crystal & space group & method & density [g/cm^3] & energy relative to the most stable decomposition products [meV/atom] & cohesive energy [eV atom⁻¹] & density of states at the Fermi level [per eV per atom] \\
\hline
Fe2CoPt4Cu & P4mm, tetragonal & r2SCAN meta-GGA & 15.43 & 53 & 5.34 & 0.63 \\